- Mg2Co3CuO6 (Pm, monoclinic): r2SCAN meta-GGA (remark: not the ground state) theoretical band gap 0.0 eV